crystal  space group  system  theory  total spin moment ms of the cell [μ_B]  largest single-site spin moment (m_max) [μ_B]
B-V2O5  C2/c  Pt substituting for V, 1 in 8  N12  0.997  0.513